First-principles data

| compound | space group | case | functional | result |
|---|---|---|---|---|
| cubic Cl6 Tc1 Tl2 | Fm-3m | - | SCAN | mean density of states in a window of roughly ±0.4 eV centred on EF 0.833 states/eV per atom |
| tetragonal Ag1 Mg4 Y5 | P4/mmm | La-for-Y substitution (site 3 of 3), on 1 of 20 sublattice sites | HISS | mean density of states in a window of roughly ±0.4 eV centred on EF 0.727 states/eV per atom |
| tetragonal Nb3 Ta4 V1 | P4/mmm | - | HSE06 | mean density of states in a window of roughly ±0.4 eV centred on EF 1.173 states/eV per atom |
| tetragonal Mg1 Mn1 P1 | P4/nmm | - | LDA | mean density of states in a window of roughly ±0.4 eV centred on EF 0.570 states/eV per atom; DOS spin polarization near EF -5.41 %; maximum site-projected spin moment 1.904 μ_B |
| MgLa2Cu4Si3 | C222 | Al substituting for Si (5-fold site), 1 in 9 | LDA | mean density of states in a window of roughly ±0.4 eV centred on EF 0.472 states/eV per atom |
| tetragonal Al3 Ni1 Pt1 Rh1 | P4mm | - | PBEsol | mean density of states in a window of roughly ±0.4 eV centred on EF 0.384 states/eV per atom |
| tetragonal Al2 Y1 Zn2 | I4/mmm | - | HSE06 | mean density of states in a window of roughly ±0.4 eV centred on EF 0.229 states/eV per atom; Hill shear modulus 55.81 GPa; Young's modulus (Voigt–Reuss–Hill average) 136.8 GPa; elastic stiffness constant C11 146.3 GPa; elastic stiffness constant C12 42.08 GPa; elastic stiffness constant C13 58.24 GPa |
| monoclinic Ga1 Mg3 Zn8 | Cm | - | HLE17 | mean density of states in a window of roughly ±0.4 eV centred on EF 0.290 states/eV per atom |